Task: estimate the vdW-DF-cx result for a neutral V_{Se} center (site 3 of 3) in a sheet of ordered ZrSe1.5Te0.5 (pure-element reservoirs, 24-atom supercell) (remark: doubtful: it includes the strain energy of another functional's geometry).
Answer: energy of formation 3.0 eV

Q: What does PET-OMat-S (machine-learned potential) give for a neutral V_{S} center (site 1 of 7) in Nb2W2S7Te in No. 1 (pure-element reservoirs, 24-atom supercell) (remark: doubtful: it includes the strain energy of another functional's geometry)?
A: The energy of formation is 3.0 eV.

Task: estimate the HSE06 result for a neutral Na_{i} center in Na2SnF6 (sodium hexafluorostannate) in No. 136 (pure-element reservoirs, 36-atom supercell) (remark: doubtful: it includes the strain energy of another functional's geometry).
Answer: energy of formation 0.5 eV

Task: estimate the rMS-RPBEl result for a neutral Fe_{Rh} center in FeRh2Al3 in No. 123 (pure-element reservoirs, 24-atom supercell) (remark: doubtful: it includes the strain energy of another functional's geometry).
Answer: energy of formation 2.0 eV

Task: estimate the r2SCAN result for a neutral V_{Cu} center in CuAsO4 in No. 15 (pure-element reservoirs, 36-atom supercell).
Answer: energy of formation 6.6 eV

Task: estimate the SCAN+rVV10 result for a neutral V_{As} center (site 7 of 7) in Ga3Al5PAs7 in No. 6 (pure-element reservoirs, 32-atom supercell) (remark: doubtful: it includes the strain energy of another functional's geometry).
Answer: energy of formation 4.1 eV

Q: What does r2SCAN give for a neutral Al_{i} center in In2AlAsSb2 in No. 119 (pure-element reservoirs, 30-atom supercell)?
A: The energy of formation is 2.5 eV.

Q: What does MACE-MPA-0 (machine-learned potential) give for a neutral Ti-on-Cu antisite in Hf2TiCu4Si4 in C2/m (33-atom cell, from the pure elements)?
A: The energy of formation is 0.2 eV.